r2SCAN predicts that CdMg₄S₄Se [I4̄m2] (-4.5% (110) biaxial strain, out-of-plane dimension fixed) has an energy relative to the unstrained cell of 40.33 meV/atom and a mean in-plane stress, positive in tension of -6.587 GPa. PBEsol predicts that magnesium hafnium nitride (MgHfN₂) [R3̄m] (under uniaxial strain of -1.5% in the [0001] direction, other dimensions fixed) has an energy relative to the unstrained cell of 3.125 meV/atom and a uniaxial stress, positive in tension of -5.592 GPa. PBEsol gives MgZnSeS [P1] ((001) in-plane biaxial strain of +1.2%) an energy relative to the unstrained cell of 1.718 meV/atom and a mean in-plane stress, positive in tension of 1.047 GPa. HSE06 gives intermetallic YbHgSn [P6₃mc] ((0001) in-plane biaxial strain of +2%) an energy relative to the unstrained cell of 8.054 meV/atom and a mean in-plane stress, positive in tension of 2.300 GPa. PET-MAD-S 1.6+D3(BJ) (machine-learned potential) predicts that HgBe3S3Se [R3m] (-1% uniaxial strain along [11-20]) has an energy relative to the unstrained cell of 0.604 meV/atom and a uniaxial stress, positive in tension of -1.130 GPa. PET-MAD-S 1.6 (machine-learned potential) predicts that intermetallic PdAl₂ [Fm3̄m] ((001) in-plane biaxial strain of +2.4%) has an energy relative to the unstrained cell of 7.733 meV/atom and a mean in-plane stress, positive in tension of 3.062 GPa. vdW-DF-cx gives PoGa₂S₄ [I4/m] ((001) in-plane biaxial strain of +2.4%) an energy relative to the unstrained cell of 3.245 meV/atom and a mean in-plane stress, positive in tension of 1.023 GPa. r2SCAN predicts that chalcopyrite CuBSe₂ (under uniaxial strain of +3% in the [110] direction, other dimensions fixed) has an energy relative to the unstrained cell of 8.112 meV/atom and a uniaxial stress, positive in tension of 4.936 GPa.